Calculated properties

Crystal  Space group  Case  Method  Remark  Result
β-Si3N4(0001) with 6.0 NH2 and 6.0 NH per nm²  -  band of the antisymmetric N-H stretch of NH2 bonded to Si (one mode per cell) at the reacting site after the step Ru(dmbd)(CO)3 → Ru(dmbd)(CO)2* + CO (dmbd = 2,3-dimethylbutadiene), 1.5 nm² cell  DFT (PBEsol)  the product may have lower forms  bond length averaged over the stretching bonds 1.024 angstrom
freestanding (001)-oriented ZrO2 thin film 6 cation layers thick, cut from the ferroelectric orthorhombic Pca2_1 phase  -  polar axis c, each 1 by 2 cell of 53 Å² takes up 2 OH⁻ on the positive face and as many H⁺ on the negative, and has 1 O vacancy plus mid-film doping with 2 Gd for Zr  r2SCAN+rVV10  not checked against measurements; the doped film is only metastable  mean doping-induced bond-vector change in cation layer 1 from the positive polar face 0.03 angstrom; mean doping-induced bond-vector change in cation layer 2 from the positive polar face 0.05 angstrom; mean doping-induced bond-vector change in cation layer 3 from the positive polar face 0.18 angstrom; mean doping-induced bond-vector change in cation layer 4 from the positive polar face 0.36 angstrom; mean doping-induced bond-vector change in cation layer 5 from the positive polar face 0.53 angstrom; mean doping-induced bond-vector change in cation layer 6 from the positive polar face 0.49 angstrom
complex of MoO2F with SiCl3F produced in the gas-phase abstraction reaction between MoO2F2 and SiCl3  -  spin doublet  ωB97X-D3(BJ)  -  entropy change from the isolated reactants at 298 K and 1 bar -145.3 J/(mol K); length of the additional Mo-Cl bond between the two reactants 2.62 angstrom; Mayer bond order of the additional Mo–Cl bond between the two reactants 0.35; Hirshfeld fragment charge (first reactant) -0.43 e; sum of atomic spin populations over the first reactant 0.92
amorphous In-Zn oxide (In:Zn = 2:1)  -  In atom (bonded to 6 O; to 5 O without the defect; 2.79 Å from the defect) at interstitial H (charge +1; as a hydroxyl; nearest metals Zn at 2.4 Å, In at 2.8 Å, In at 2.8 Å, In at 2.9 Å and In at 3.2 Å)  r2SCAN meta-GGA  such values missed their lab check, which had only other elements; a learned potential made the glass  ¹¹⁵In quadrupole coupling C_Q (eQV_zz/h) 199 MHz; η (EFG) 0.86
OZn  -  Zn-site Pd (Pd_Zn), charge +2, spin 1, about C3v symmetry, nucleus: Zn with 4 O at 1.94 to 2.01 Å, 3.37 Å from the atom with the most spin, mean of 6 alike  r2SCAN on HSE06 geometries  -  eQV_zz/h (⁶⁷Zn) 16.6 MHz; net spin within the atom's Voronoi cell 0.014 electrons
Mn at the Σ13 (31-40)[0001] symmetric tilt grain boundary in hcp Ru  -  area per solute atom of 0.83 nm²  RPBE  only its sign in r2SCAN was checked against measurements; the host has moments that may be an artifact  change in ideal work of separation per segregant atom, Rice-Wang thermodynamic model, segregant at its most favourable site on either fracture surface (negative if embrittling) -0.50 eV
aqueous cleavage of the Si-C bond of SiF3-C≡CH (a cluster model of a low-k film, as made or after a plasma) by acid hydrolysis with H3O⁺  -  3 extra explicit H2O, [etchant] = 1 M, associative alternative to the lowest pathway found  DLPNO-CCSD(T)/CBS//B3LYP-D4 plus ωB97M-V/SMD solvation  this method missed its lab check; probably too high, as the hydronium must stay beside the bond  effective activation Gibbs energy at 25 °C (maximum rise above the lowest preceding minimum, reactants included) 146.8 kJ mol⁻¹
low-cristobalite SiO2(101) carrying 4.9 single (Q³) SiOH groups per 100 Å²  -  reaction O-AlMeCl* + H → O-AlCl* + CH4 (ligand's removal by a hydrogen atom; following O-H* + AlMe2Cl → O-AlMeCl* + CH4; the grafted Al is bonded to one O and one OH of the surface), in-plane supercell area of 1.63 nm²  rev-vdW-DF2//r2SCAN+rVV10  not checked against measurements  activation energy Ea measured from the adsorbed state 0.71 eV; barrier height measured from the separated reactants 0.64 eV; Ea,rev (from adsorbed products) 1.84 eV; effective barrier with desorption included (largest climb from any state to a later one along the reaction path) 0.71 eV
unmodified NiAl (110) surface  -  ordered monolayer of the thiol C11H22S (R-SH → RS* + ½ H2, R = undec-10-enyl), 2-molecule cell, 3.46 molecules/nm²  r2SCAN+rVV10 on rev-vdW-DF2 geometries  not checked against measurements  monolayer formation energy per molecule from the uncoated substrate and the vapor (negative values favorable) -2.05 eV; work function of the bare surface 4.87 eV
bixbyite In2O3  Ia-3, no. 206  O-site N adjacent to In-site Zn (N_O–Zn_In), charge -1, spin 1/2, on the In site with 6 O at a mean 2.19 Å, about C1 symmetry, nucleus: O with 4 In at 2.17 to 2.20 Å, 2.8 Å from the atom with the most spin  r2SCAN on HSE06 geometries  in a test radical the isotropic part was over 25% off the all-electron value  ¹⁷O hyperfine coupling (Axx + Ayy + Azz)/3 -12.3 MHz; ¹⁷O dipolar hyperfine coupling T (A∥ = a_iso + 2T) -5.83 MHz
AlCTi2  P6_3/mmc, no. 194  vacancy-mediated Li diffusion, Al-site substitutional–vacancy pair, vacancy also on the Al site  optB86b-vdW on r2SCAN geometries  the same calculation in r2SCAN missed its lab check; a structure wasn't relaxed in its final electronic state  activation energy for diffusion with a frozen-in vacancy concentration 0.76 eV
beta-Ga2O3  -  Ga-site Al adjacent to Ga-site Zr (Al_Ga–Zr_Ga), Ga site (6 × O, 1.94–2.07 Å), q = +1  r2SCAN meta-GGA  such values missed their lab check  defect-induced change in the 1s binding energy of one oxygen atom 3.2 Å from the center of the defect (initial-state model, relative to the perfect crystal) 0.12 eV; defect-induced change in the 1s binding energy of one oxygen atom 3.3 Å from the center of the defect (initial-state model, relative to the perfect crystal) 0.22 eV; initial-state ΔEB(O 1s), defective minus perfect crystal, for a single atom 3.4 Å from the defect centre (lower signed value of 2 site types there) 0.39 eV; initial-state chemical shift of the oxygen 1s binding energy, referenced to the perfect lattice, for the atom with the higher value of 2 distinct kinds lying 3.4 Å from the centre of the defect 0.67 eV; defect-induced change in the 1s binding energy of one oxygen atom 3.6 Å from the center of the defect (initial-state model, relative to the perfect crystal) 0.55 eV